Calculated properties

According to r2SCAN+rVV10, RbCdAs in P4/nmm, tetragonal (elements: metals) has a ΔE for the lowest-energy site swap of two unlike atoms of 3.32 eV.

At the r2SCAN+rVV10 level, Sc₂GeSe₄ in Fd3̄m, cubic shows a ΔE for the lowest-energy site swap of two unlike atoms of 0.63 eV.